First-principles data

We ran hybrid DFT (HSE06) on IrRh2 [Immm] and found that its calculated electronic band gap is 0.00 eV.